DFT results

AgCuInSn (No. 156) by DFT (PBEsol) => density of states within about 0.2 eV of the Fermi energy 0.379 states/eV per atom, average electron speed at the Fermi level 9.693 10⁵ m/s
GeSiZr2 (No. 11) by DFT-LDA => density of states within about 0.2 eV of the Fermi energy 0.264 states/eV per atom
PdAu (R-3m) by DFT (PBEsol) => density of states within about 0.2 eV of the Fermi energy 0.646 states/eV per atom, average electron speed at the Fermi level 5.191 10⁵ m/s
NiSi3TiZr (No. 38) by RPBE => density of states within about 0.2 eV of the Fermi energy 0.735 states/eV per atom
BrCoS (No. 59), atomically thin sheet, 4L by vdW-DF-cx => density of states within about 0.2 eV of the Fermi energy 0.283 states/eV per atom
MgAg2La, (110) film, about 10 Å thick (on the ordered crystal's own axes), with Pb for the outermost La by DFT (PBE) => density of states within about 0.2 eV of the Fermi energy 0.322 states/eV per atom
Al3Cu2 (No. 166), (10-11)-oriented surface, film 9.8 angstroms in thickness by r²SCAN+D3(BJ) (remark: doubtful) => density of states within about 0.2 eV of the Fermi energy 0.288 states/eV per atom
GeIrPtSi (No. 11), (010)-oriented surface, film 3.6 angstroms in thickness by DFT (PBEsol) => density of states within about 0.2 eV of the Fermi energy 0.453 states/eV per atom
AuInSe2 (No. 160) by PBE+D3(BJ) => density of states within about 0.2 eV of the Fermi energy 0.215 states/eV per atom, average electron speed at the Fermi level 3.480 10⁵ m/s
CoO2Pt delafossite, (11-20)-oriented surface, film 8.6 angstroms in thickness by DFT (PBE) => density of states within about 0.2 eV of the Fermi energy 0.556 states/eV per atom
rock-salt TaC (Fm-3m), (001) surface, 8.9 Å film by r2SCAN meta-GGA => density of states within about 0.2 eV of the Fermi energy 0.273 states/eV per atom
Te2Zr (No. 164), atomically thin sheet, 2L by DFT-LDA => density of states within about 0.2 eV of the Fermi energy 0.324 states/eV per atom
FeNiP4 (No. 10), (110)-oriented surface, film 7.5 angstroms in thickness by DFT (PBEsol) (remark: doubtful) => density of states within about 0.2 eV of the Fermi energy 0.399 states/eV per atom
NbSi2Ti (No. 71), (100)-oriented surface, film 5.4 angstroms in thickness by DFT (PBEsol) => density of states within about 0.2 eV of the Fermi energy 0.903 states/eV per atom
As2Fe2Sr (No. 139), (101)-oriented surface, film 11.3 angstroms in thickness by r2SCAN meta-GGA (remark: doubtful) => density of states within about 0.2 eV of the Fermi energy 0.928 states/eV per atom
alpha-Zr (No. 194) by r2SCAN meta-GGA => density of states within about 0.2 eV of the Fermi energy 0.850 states/eV per atom, average electron speed at the Fermi level 3.750 10⁵ m/s
AuScSi (No. 187), (11-20)-oriented surface, film 6.3 angstroms in thickness by DFT (PBEsol) => density of states within about 0.2 eV of the Fermi energy 0.533 states/eV per atom
cubic GaMo4S8, (001)-oriented surface, film 9.8 angstroms in thickness by DFT (PBE) => density of states within about 0.2 eV of the Fermi energy 0.308 states/eV per atom, spin polarization near E_F -6.15 %, maximum site-projected spin moment 0.143 μ_B
GeMn2Si (No. 4) by DFT-LDA => density of states within about 0.2 eV of the Fermi energy 0.828 states/eV per atom, spin polarization near E_F -29.07 %, maximum site-projected spin moment 0.960 μ_B
CHf3N2 (No. 139) by DFT (PBEsol) => density of states within about 0.2 eV of the Fermi energy 0.244 states/eV per atom
Fe4Ni (No. 87), (110)-oriented surface, film 13.3 angstroms in thickness by r2SCAN meta-GGA => density of states within about 0.2 eV of the Fermi energy 0.763 states/eV per atom, spin polarization near E_F -68.20 %, maximum site-projected spin moment 3.151 μ_B
MoW (No. 67), (110)-oriented surface, film 7.7 angstroms in thickness by PBE+rVV10L => density of states within about 0.2 eV of the Fermi energy 0.909 states/eV per atom
Be2B, (111) film, about 11 Å thick, with Ti for the outermost Be by DFT (PBEsol) => density of states within about 0.2 eV of the Fermi energy 0.407 states/eV per atom, spin polarization near E_F 37.31 %, maximum site-projected spin moment 0.512 μ_B
AsNb2P (No. 44), (010)-oriented surface, film 5.1 angstroms in thickness by WC => density of states within about 0.2 eV of the Fermi energy 0.915 states/eV per atom
AlCuNi (No. 44), (100)-oriented surface, film 6.8 angstroms in thickness by DFT (PBE) => density of states within about 0.2 eV of the Fermi energy 0.576 states/eV per atom
AuCuSn2 (No. 187), (11-20)-oriented surface, film 8.5 angstroms in thickness by r2SCAN meta-GGA => density of states within about 0.2 eV of the Fermi energy 0.344 states/eV per atom
CuO2Sn (No. 99), atomically thin sheet, 1-layer by PBE+U (remark: doubtful) => density of states within about 0.2 eV of the Fermi energy 0.230 states/eV per atom
BeFeNiSi (No. 216), (110)-oriented surface, film 3.8 angstroms in thickness by DFT (PBEsol) (remark: doubtful) => density of states within about 0.2 eV of the Fermi energy 0.967 states/eV per atom
Al2W (No. 65), (100)-oriented surface, film 3.7 angstroms in thickness by optB88-vdW => density of states within about 0.2 eV of the Fermi energy 0.784 states/eV per atom
CoNiPt2 (No. 47), (110)-oriented surface, film 4.4 angstroms in thickness by r2SCAN meta-GGA => density of states within about 0.2 eV of the Fermi energy 1.047 states/eV per atom, spin polarization near E_F -60.20 %, maximum site-projected spin moment 2.255 μ_B
PtZr, slab model of the (001) surface, ca. 8 Å thick, outermost platinum exchanged for silicon by DFT-LDA => density of states within about 0.2 eV of the Fermi energy 0.893 states/eV per atom
MoW2 (No. 65), (100)-oriented surface, film 9.0 angstroms in thickness by PW91 (remark: doubtful) => density of states within about 0.2 eV of the Fermi energy 0.877 states/eV per atom